- free-standing HfO2 slab (parent phase: polar orthorhombic Pca21, orientation: (111), cation layers: 5), unpassivated film, in-plane lattice biaxially strained by +1.5%, c is the polar axis: LDA on r²SCAN+rVV10 geometries (remark: not checked against measurements) energy of the equally strained crystal that it was cut from relative to the bulk monoclinic (P21/c) phase without strain 84.3 meV per cation, vacuum level at the polarization's positive face minus that at its negative face -1.64 eV